When Ge-doped GaSb (F-43m, 2.7×10²⁰ cm⁻³, 1.56% of Sb sites substituted) (ordered doping with neutral centers, lattice parameters constrained to undoped r2SCAN+rVV10 values, excluding spin-orbit coupling) is calculated with TASK on r2SCAN geometries (remark: not checked against measurements), the energy separation of the L valley from the lowest conduction band minimum in the undoped crystal is 0.217 eV, the doping-induced shift of the L valley relative to the conduction band edge is 0.008 eV, the CBM-referenced energy of the pristine host's conduction valley at 0.81 of the Γ→X path is 0.670 eV and the Δ-valley shift with respect to the CB edge due to doping (valley at 0.81 of Γ→X) is 0.013 eV.